Computed values

## Li2TiF6 in P-31m
GGA-PBEsol results
calculated lowest direct bandgap: 4.868 eV

## SrCaNI in P6_3mc
evGW0@r2SCAN results
calculated lowest direct bandgap: 3.391 eV

## MgZn3S2Se2 in R3m, -1% strain applied along the [0001] axis
M06-HF results
calculated lowest direct bandgap: 7.804 eV

## ordered Sn0.2Ge0.4Si0.4 in Cm
GGA-PBEsol results
remark: doubtful: the gap is so narrow that the bands may be crossed or inverted
calculated lowest direct bandgap: 0.235 eV